[HSE06+D3] HgO4S (space group Pmn21, No. 31): formation energy from the elements = -1.12 eV atom⁻¹; vs lab value: formation enthalpy = -165.1 kcal/mol
[r²SCAN] Ga3Pd2 (space group P-3m1, No. 164): formation energy from the elements = -0.54 eV atom⁻¹
[r²SCAN+rVV10] AsS4Tl3 (space group Pnma, No. 62): formation energy from the elements = -0.38 eV atom⁻¹
[r²SCAN] BaCa2FKSb2 (space group I4mm, No. 107): formation energy from the elements = -1.80 eV atom⁻¹
[r²SCAN] Ga3SnZr2 (space group Pmma, No. 51): formation energy from the elements = -0.54 eV atom⁻¹
[r²SCAN] InZr4N3 (space group P-6m2), no spin: formation energy from the elements = -1.53 eV atom⁻¹
[r²SCAN+rVV10] BiFS (space group R-3m, No. 166): formation energy from the elements = -1.36 eV atom⁻¹
[r²SCAN] Ca4O6Pd (space group R-3c, No. 167): formation energy from the elements = -2.54 eV atom⁻¹
[r²SCAN] Y2Ir2Al (space group C2/c): formation energy from the elements = -0.99 eV atom⁻¹
[r²SCAN+rVV10] Cl4HoNa (space group P2/c, No. 13): formation energy from the elements = -2.51 eV atom⁻¹
[r²SCAN] AcInPt (space group P-62m, No. 189): formation energy from the elements = -1.05 eV atom⁻¹
[r²SCAN] Ba2CaCrO6 (space group Fm-3m, No. 225): formation energy from the elements = -2.65 eV atom⁻¹